Simulation summary

Formula & Symmetry & Theory & Result \\
\hline
Cu6 Ga6 Sn1 & Immm & DFT-r2SCAN & number of 3d electrons per copper atom in filled states 9.7; barycentre of the filled part of the Cu 3d band referenced to the Fermi energy -3.65 eV; number of 4s electrons per gallium atom in filled states 1.2; barycentre of the filled part of the Ga 4s band referenced to the Fermi energy -6.36 eV; number of 4p electrons per gallium atom in filled states 2.3; barycentre of the filled part of the Ga 4p band referenced to the Fermi energy -4.27 eV \\
Cs2 Ga2 S3 Te1 & Cm & r²SCAN+rVV10 & number of 5p electrons per cesium atom in filled states 6.0; centroid of the occupied Cs 5p PDOS (E_VBM = 0) -8.00 eV; number of 4s electrons per gallium atom in filled states 1.0; centroid of the occupied Ga 4s PDOS (E_VBM = 0) -6.95 eV; number of 4p electrons per gallium atom in filled states 1.8; number of 5s electrons per tellurium atom in filled states 1.7 \\
Hf1 K2 Pu2 Se6 & C2/m & r²SCAN+rVV10 & number of 4p electrons per selenium atom in filled states 4.6; centroid of the occupied Se 4p PDOS (E_VBM = 0) -2.53 eV \\
Np1 Pb1 S4 Tl2 & P2/m & r²SCAN+rVV10 & number of 6d electrons per neptunium atom in filled states 2.3; number of 5f electrons per neptunium atom in filled states 3.9; centroid of the occupied Np 5f PDOS (E_VBM = 0) -1.36 eV; number of 3p electrons per sulfur atom in filled states 4.5; centroid of the occupied S 3p PDOS (E_VBM = 0) -2.70 eV \\